{"compound": "monoclinic ZrO2", "system": "V_O–Ga_Zr complex, charge -2, spin 1/2, on the O site with 3 Zr at a mean 2.09 Å, about C1 symmetry, nucleus: Zr with 6 O at 2.11 to 2.26 Å, with the most spin", "method": "r2SCAN on HSE06 geometries", "Voronoi spin population of the atom [electrons]": 0.391}
{"compound": "amorphous oxide of In and Ga in the atomic ratio 2:1", "system": "O atom (bonded to 3 In; 2.87 Å from the defect) at an O vacancy with one H 2.8 Å away (charge -1; as H on metal; the missing O was bonded to 2 In and 2 Ga; the metals nearest to the vacant site are In at 1.8 Å, Ga at 1.9 Å, In at 2.2 Å, Ga at 2.5 Å and Ga at 3.6 Å)", "method": "r²SCAN", "remark": "not checked against measurements; a learned potential made the glass; metals trap two of the electrons, and in HSE06 such forms are almost never as stable as charge +1; includes a lasting rearrangement of the glass; without the cell's charged background, about 0.2 eV higher per unit of positive charge; with the core hole its sign may differ", "O 1s XPS binding energy shift (initial-state approximation) referenced to the mean of all O sites in the defect-free film [eV]": -0.69, "change in the atom's initial-state O 1s binding energy on introducing the defect [eV]": -0.02}
{"compound": "alpha-Al2O3", "space_group": "R-3c, #167", "system": "Y_Al–C_O complex, charge +3, spin 1/2, about C1 symmetry, nucleus: Al with 5 O at 1.83 to 1.99 Å and 1 C at 2.19 Å, 2.19 Å from the atom with the most spin", "method": "DD-PBE0 on HSE06 geometries", "remark": "the isotropic part lacks core polarization", "²⁷Al isotropic hyperfine coupling constant [MHz]": 5.31, "²⁷Al anisotropic hyperfine constant b (A∥ = a + 2b) [MHz]": 4.97}
{"compound": "reaction Al(iPr-amd)(CH3)2* → Al(iPr-amd)(CH3)* + CH3* on Co(0001)", "system": "iPr-amd: N,N'-diisopropylacetamidinate", "method": "RPBE//rev-vdW-DF2", "remark": "no saddle, as the path falls straight to the products; the reactant is unbound in this method, so this means little", "ΔE_max of the proposed path vs. adsorbed reactant [eV]": 1.78}
{"compound": "bare Re(0001)", "system": "ordered monolayer of the thiol C8H18S (R-SH → RS* + ½ H2, R = octyl)", "method": "BEEF-vdW on rev-vdW-DF2 geometries", "remark": "not checked against measurements; a small difference, which magnifies errors", "differential reaction energy per molecule from 3.81 to 4.36 molecules/nm² (negative = favorable) [eV]": -1.2, "differential reaction energy per molecule from 4.36 to 5.08 molecules/nm² (negative = favorable) [eV]": -1.7}
{"compound": "Si dangling bond (backed by two C and one N) with an added S near the nitrided SiO2/4H-SiC(11-20) interface", "system": "interface 2, depth 0.7 Å on the 4H-SiC side", "method": "HISS", "remark": "one site in one model; shallow levels aren't counted; a lower structure may be missing", "thermodynamically stable charge state with E_F at the 4H-SiC valence band maximum [e]": 0.00, "most stable charge state when E_F lies at the CBM of 4H-SiC [e]": -1}
{"compound": "ordered GeSe0.25S0.75", "space_group": "P-1, #2", "system": "Sb_Ge, ordered-alloy cell, site 2i, S coordination number 3, mean interatomic distance to these S atoms 2.44 Å", "method": "r2SCAN+rVV10 with HSE06 band edges", "remark": "this method missed its lab check on levels", "zero-phonon line energy E_ZPL for capture of a hole by the defect with charge -1 [eV]": 0.88, "E_rel (h⁺ capture at q = -1) [eV]": 0.47, "⟨ħω⟩ (h⁺ capture, initial q = -1) [meV]": 16, "lower-bound Huang-Rhys factor for capture of a hole by the defect with charge -1": 28.9, "classical hole capture barrier from the configuration coordinate diagram (initial charge -1) [eV]": 0.09, "emission linewidth at 300 K for hole capture by the -1 charge state [eV]": 0.37}
{"compound": "reaction CrO2Cl2 + (CH3)2NNH2 → CrO2(CH3N(CH3)NH)Cl + HCl in the gas phase", "method": "PBE0-D3(BJ)//ωB97X-D3(BJ)", "remark": "the same calculation in ωB97M-V missed its lab check on transition metals' reaction enthalpies", "heat of reaction ΔH at 298 K [kJ mol⁻¹]": -37.8}
{"compound": "3C-GaP", "system": "Sb_Ga, charge -1, spin 1/2, about C3v symmetry, nucleus: P with 4 Ga at 2.36 to 2.37 Å, 6.65 Å from the atom with the most spin, mean of 3 alike", "method": "r2SCAN on HSE06 geometries", "Voronoi spin population of the atom [electrons]": 0.010}
{"compound": "first transition state in the aqueous oxidation of the Si-C bond of Si(OH)2F-CH3 (a cluster model of a low-k organosilicate) by H2O2 with F⁻", "system": "3 further explicit waters, etchant at 1 mol/L, its parts already together, multistep oxidation; at this point: Si-O forms and 2 H transfers", "method": "B3LYP-D4/C-PCM", "silicon–carbon separation along the bond to the leaving group [angstrom]": 1.861, "imaginary frequency magnitude [1/cm]": 543, "incipient Si–O bond length [angstrom]": 2.028, "angle between the incoming and leaving groups at the reaction center [°]": 91}
{"compound": "gas-phase silylation reaction CoCl2 + SiHCl3 → Co(SiCl3)Cl + HCl", "method": "PBE0-D3(BJ)//ωB97X-D3(BJ)", "remark": "not checked against measurements; the saddle lies below the separated products", "H(TS) − H(separated reactants) at 298 K on the quartet path [kJ mol⁻¹]": 106.2}
{"compound": "amorphous In-Ga oxide (In:Ga = 1:5)", "system": "10 O atoms (those within 4 Å of the defect) at interstitial H (charge -1; as H on metal; nearest metals Ga at 1.9 Å, In at 1.9 Å, Ga at 3.0 Å, Ga at 3.2 Å and Ga at 3.5 Å)", "method": "r²SCAN", "remark": "not checked against measurements; a learned potential made the glass; usually not the lowest form at this charge; without the cell's charged background, about 0.2 eV higher per unit of positive charge", "mean initial-state ΔE_B(O 1s) relative to the same atoms with no defect [eV]": 0.12}